Simulation summary

Ti at the Σ3 (112)[1-10] symmetric tilt grain boundary (coherent twin) in bcc Mo, substituting for Mo, 2.74 solute atoms per nm² by PBEsol + Landauer transport (remark: the same calculation in r2SCAN missed its lab check on pure metals' clean boundaries; the solute hardly binds there; the solute's site lies off the boundary plane; may not be converged) -> excess specific resistance relative to the clean boundary 0.087 fΩ m², specific resistance (resistance × area) 0.736 fΩ m², R̄ 47.7 %, Landauer–Büttiker conductance per unit area 0.6484 ×10¹⁵ S/m²